DFT results

Calculations on a neutral As vacancy (4-fold site) in LaCoAs2 (space group I4/mmm) (32-atom cell) with r²SCAN yield an average nearest-neighbor outward relaxation at the defect site of -0.310 Å and a maximum change in position of a host atom of 0.317 Å.